First-principles data

Calculations on interstitial Cu in double perovskite Sr2AlTaO6 [Fm-3m] with the study of a defect (r²SCAN, against HSE06's band edges) yield a defect's formation energy in mid-gap, under the growth that favours it of 4.57 eV and a mid-gap cost of interstitial Cu from its element of 4.57 eV.